Computed values

| Formula | Case | Method | Remark | Arithmetic mean of the Br-Ti ICOHP over added Br atoms bonded to 1 Ti [eV] | Average covalent bond order ICOBI between Br and Ti for newly added Br bonded to 1 Ti |
|---|---|---|---|---|---|
| a rearranged form of bare C54-TiSi2(001), after adsorbing 3.8 Br per nm² | 1.57 nm² cell | r2SCAN+rVV10 | a rebuilt layer, which a real surface needn't reach; from a provisional projection | -3.99 | 0.84 |